Crystal, Space group, System, Theory, Remark, Result
amorphous InGaZnO4 quenched at 270 K/ps, -, "Zn atom (bonded to 4 O; 3.61 Å from the defect) at an O vacancy holding one H (charge -1; as H on metal; the missing O was bonded to 1 In, 1 Ga and 2 Zn; nearest metals Zn at 1.7 Å, Zn at 1.8 Å, Ga at 1.8 Å, In at 2.6 Å and Zn at 3.3 Å)", HSE06 on r2SCAN geometries, "such values missed their lab check; a learned potential made the glass; it may ionize in a larger cell; metals trap two of the electrons, and in HSE06 such forms are almost never as stable as charge +1", nuclear quadrupole coupling constant C_Q of ⁶⁷Zn 19.6 MHz
niobium boride (Nb3B4), Immm, "relaxed using the r2SCAN functional, a the shortest axis and c the longest", r²SCAN, -, "ρλ along the a axis at constant λ 8.76 ×10⁻¹⁶ Ω m²; product of bulk resistivity and electron mean free path for current along b, with constant mean free path 10.9 ×10⁻¹⁶ Ω m²; resistivity–mean free path product for transport along c, constant-λ approximation 12.5 ×10⁻¹⁶ Ω m²; ρ×λ figure of merit (constant mean free path, from the isotropic average of the conductivity tensor) 10.5 ×10⁻¹⁶ Ω m²"
"silicon nitride wet-etch step in which water, aided by H3PO4, cleaves the Si-N bond of the model cluster Si(NHSiH3)2F-NHSiH3 in aqueous solution", -, "microsolvated by 3 extra waters, 1 mol/L etchant, associative route", PBE0-D3(BJ)/SMD//B3LYP-D4, this method missed its lab check, "ΔGRC relative to isolated reactants (T = 25 °C) 20.9 kJ mol⁻¹; Gibbs free energy at 25 °C of adduct intermediate Int1 referenced to the infinitely separated reactants 31.6 kJ mol⁻¹; ΔG(TS2, 2 H transfers) vs. separated reactants at 25 °C 32.8 kJ mol⁻¹; second-intermediate free energy referenced to the free reactants (adduct, 25 °C) 7.9 kJ mol⁻¹; ΔG(TS3, H transfer) vs. separated reactants at 25 °C 26.9 kJ mol⁻¹; ΔG(separated reactants → adduct IM3) at 25 °C 10.0 kJ mol⁻¹"
gas-phase dissociation AlCl(NMe3) → AlCl + NMe3, -, -, PBE0-D3(BJ)//ωB97X-D3(BJ), not checked against measurements, bond cleavage energy at 0 K 0.66 eV
β-Si3N4(0001) with 6.0 OH and 6.0 NH per nm², -, "reaction O-H* + MoO2Br2 → O-MoOBr2(OH)*, 1.50 nm² cell", optB88-vdW//r2SCAN+rVV10, r2SCAN+rVV10 missed its lab check on barriers; a lower path may exist; the slab has a lower form, transition-state energy relative to the adsorbed state 1.37 eV; transition-state energy referenced to the reactants at infinite separation 0.54 eV
intermetallic RuAl, Pm-3m, "vacancy-assisted Ge migration, Al sublattice, paired with V_Al, rich limits at the elemental references or the onset of spontaneous vacancy formation, other compounds not considered", PBEsol on r2SCAN geometries, the same calculation in r2SCAN missed its lab check; a structure wasn't relaxed in its final electronic state; an upper bound; the vacancy wasn't relaxed in its final electronic state; diffusion in real samples may be far faster, "activation energy of diffusion with equilibrium vacancies, Ru-rich 5.65 eV; activation energy of diffusion with equilibrium vacancies, Al-rich 6.90 eV"
gas-phase reaction GeH2(AsH3) → GeH2 + AsH3, -, -, PBE0-D3(BJ), -, reactant Ge-As distance to the leaving group 2.527 Å; total Wiberg-Mayer bond order to the leaving ligand 0.75; relaxed force constant of the bond that breaks 78 N/m; net Bader charge on the leaving group in the reactant 0.15 e; electronic dissociation energy to unrelaxed fragments 95 kJ mol⁻¹
the gas-phase reaction cyclo[CH2CH2CH2CH2CHCH] → cyclo[CCHCH2CH2CH2CH] + H2, -, -, r2SCAN-D4//PBE0-D3(BJ), not checked against measurements, enthalpy of reaction at 298 K 289.5 kJ mol⁻¹
"amorphous mixed oxide of indium, gallium and zinc in the atomic proportions 2:1:2", -, "O atom (bonded to 1 In and 2 Zn; 3.71 Å from the defect) at an O vacancy (charge 0; the missing O was bonded to 1 In and 3 Zn; nearest metals Zn at 1.5 Å, Zn at 1.6 Å, In at 2.0 Å, Zn at 3.1 Å and Ga at 3.6 Å)", HSE06 on r2SCAN geometries, such values missed their lab check; a learned potential made the glass, ¹⁷O quadrupolar coupling constant C_Q 5.41 MHz
"amorphous mixed oxide of indium, gallium and zinc in the atomic proportions 1:3:2", -, "Zn atom (neighbours O at 1.86, 1.93 and 1.95 Å; nearest metal Ga at 2.91 Å; 3.51 Å from the defect) at interstitial H (charge +1; as a hydroxyl; nearest metals Ga at 2.4 Å, Ga at 2.5 Å, Ga at 2.5 Å, Ga at 2.7 Å and In at 3.2 Å)", r2SCAN ΔSCF, "not checked against measurements; a learned potential made the glass; without the cell's charged background, about 0.2 eV higher per unit of positive charge", ΔBE(Zn 2p) relative to the Zn mean in the defect-free film 0.82 eV
pristine Ru(0001), -, "reaction HfCp(NMe2)3 → Hf(C5H5)(NMe2)2* + NMe2* (HfCp(NMe2)3 = (cyclopentadienyl)tris(dimethylamido)hafnium) at a full inhibitor layer of pivalic acid (bound by tBuCOOH → C5H9O2* + ½ H2; 3.8 per nm²), 1.57 nm² of surface per supercell", r2SCAN+rVV10, "not checked against measurements; from a constrained structure, not a true saddle; the inhibitors move aside, over an unknown barrier", "transition-state energy referenced to the reactants at infinite separation 4.44 eV; transition-state energy relative to the adsorbed state 5.08 eV; transition-state destabilization by the inhibitor (positive if raised), inhibited minus uninhibited surface at their respective best sites 6.92 eV"
aqueous [CoCl6]³⁻, -, "octahedral, singlet", ωB97M-V/SMD//B3LYP-D4 with no outer waters, "a closed shell was kept, though an open one is lower", Wiberg bond index (WBI) between Co and Cl 0.42
reaction Co(tmeda)* → Co(CH3N(CH3)CH2CHN(CH3)CH3)* + H* on Co(0001), -, tmeda: tetramethylethylenediamine, harmonic transition-state theory on RPBE//rev-vdW-DF2, "the barrier may be too low, as DFT didn't follow the whole path", "200 °C forward rate constant, log10(k/s⁻¹) -1.8; 300 °C forward rate constant, log10(k/s⁻¹) 0.9; 400 °C forward rate constant, log10(k/s⁻¹) 2.8; log10 of the site-normalized backward rate constant in s⁻¹ at unit coverages, 300 °C 9.6"
gaseous ReCp(CO)2(NCMe), -, NCMe: acetonitrile, PBE0-D3(BJ), -, "shortest Re-C bond in the coordination sphere of the central atom 1.891 Å; r_max(Re–C), central atom to ligand 2.313 Å; distance from the central Re to the ligand N atom 2.013 Å; IAO atomic charge at the Re center 0.61 e; q(Re) of the central atom from Bader analysis 1.26 e"
"P-substituted Si3Ge (P-4m2 host, 2.08% P occupancy of the Ge sites, 2.5×10²⁰ dopants per cm³)", -, "neutral dopants arranged periodically in an ordered alloy, fixed undoped r2SCAN cell, without spin-orbit interaction", r²SCAN, not checked against measurements, "Fermi-surface band velocity as a fraction of the undoped band's, corrected for folding by the dopant superlattice 0.99; retained spectral weight (unfolded band, Fermi surface) 97 %; contribution of phosphorus orbitals to the band on the Fermi surface (FS) 2.4 %; projection of the pristine host band onto the atom the dopant replaces, at the Fermi surface 0.9 %"
the reaction SiHCl* → SiH* + Cl* on Ir(111), -, -, rev-vdW-DF2, not checked against measurements, reaction energy for separately adsorbed reactants and products -0.22 eV